Simulation summary

Calculations on a (110)-oriented surface of CuMg2AlSe4 (No. 31) with r²SCAN+rVV10 yield a surface energy of 0.50 J m-2. Calculations on a (10-14)-oriented surface of SrHfAs2 (No. 166) with r2SCAN yield a surface energy of 0.58 J m-2. Calculations on a (001)-oriented surface of CuAu-I ordered In0.5Ga0.5As (No. 115) with r²SCAN+rVV10 yield a surface energy of 0.90 J m-2. With r²SCAN+rVV10, we obtain for a (110)-oriented surface of Ca2LaGeN (No. 123) a surface energy of 0.97 J m-2. Calculations on a (111)-oriented surface of NdAsTe (No. 62) with r2SCAN yield a surface energy of 0.71 J m-2. Calculations on a (11-1)-oriented surface of GaSb(BO3)2 (No. 5) with r2SCAN yield a surface energy of 0.70 J m-2. With r2SCAN, we obtain for a (11-23)-oriented surface of Zr2Fe3Ge (No. 194) a surface energy of 2.27 J m-2. With r2SCAN, we obtain for a (211)-oriented surface of YAg4Al2 (No. 139) a surface energy of 1.19 J m-2. With r2SCAN, we obtain for a (111)-oriented surface of trinickel silicide (Ni3Si) (No. 221) (no spin) a surface energy of 2.17 J m-2. With PBEsol, we obtain for a (100)-oriented surface of rock-salt lanthanum monoantimonide (No. 225) a surface energy of 0.58 J m-2. With r2SCAN, we obtain for a (130)-oriented surface of TaSb3O7 (No. 20) (remark: perhaps lowered by a distortion) a surface energy of 0.07 J m-2. With r²SCAN+rVV10, we obtain for a (130)-oriented surface of Ca2CdP2 (No. 36) a surface energy of 0.91 J m-2. Calculations on a (211)-oriented surface of Ag3Sn2Ge3P6 (No. 217) with r2SCAN (remark: may be polar) yield a surface energy of 0.81 J m-2. Calculations on a (11-21)-oriented surface of Ti3NbAl2 (No. 164) with r2SCAN yield a surface energy of 2.39 J m-2. Calculations on a (110)-oriented surface of Y2Ge5 (No. 59) with r2SCAN yield a surface energy of 0.88 J m-2. With r2SCAN, we obtain for a (40-1)-oriented surface of Pd4Cu3 (No. 12) a surface energy of 1.65 J m-2. Calculations on a (311)-oriented surface of Sr2(CN2)F2 (No. 64) with r²SCAN+rVV10 yield a surface energy of 0.67 J m-2. With r2SCAN, we obtain for a (112)-oriented surface of monocalcium silicate (CaSiO3) (No. 74) a surface energy of 1.07 J m-2. Calculations on a (210)-oriented surface of Pr2CdSi2 (No. 127) with r2SCAN yield a surface energy of 1.14 J m-2. With r2SCAN, we obtain for the (311) surface of CuPt5S8 (F-43m) a surface energy of 0.75 J m-2. Calculations on a (100)-oriented surface of yttrium orthoborate (YBO3) (No. 63) with r2SCAN yield a surface energy of 0.81 J m-2. With r2SCAN, we obtain for a (40-1)-oriented surface of W4B3 (No. 12) a surface energy of 2.82 J m-2. With r2SCAN, we obtain for a (311)-oriented surface of Mg2NiNb2O8 (No. 15) a surface energy of 1.19 J m-2. With r2SCAN, we obtain for a (010)-oriented surface of Ca3Ni3Ga8 (No. 71) (no spin) a surface energy of 1.11 J m-2. Calculations on a (100)-oriented surface of DyBiSe3 (No. 62) with r²SCAN+rVV10 yield a surface energy of 0.39 J m-2. Calculations on a (111)-oriented surface of Sr8Ga8O19 (No. 8) with r2SCAN (remark: may be polar) yield a surface energy of 1.16 J m-2. With r²SCAN+rVV10, we obtain for a (331)-oriented surface of MgCuIn (No. 216) a surface energy of 1.10 J m-2. Calculations on a (111)-oriented surface of cubic zirconium trialuminide with r2SCAN yield a surface energy of 1.09 J m-2. With r2SCAN, we obtain for a (210)-oriented surface of AgSbTe (No. 62) a surface energy of 0.32 J m-2. With r²SCAN+rVV10, we obtain for the (001) surface of LiPbInO4 (P4322) a surface energy of 1.01 J m-2. With r²SCAN+rVV10, we obtain for a (20-1)-oriented surface of AsTe16Se7O56 (No. 8) a surface energy of 0.38 J m-2. With r2SCAN, we obtain for a (111)-oriented surface of Hf5Si4 (No. 92) a surface energy of 2.17 J m-2.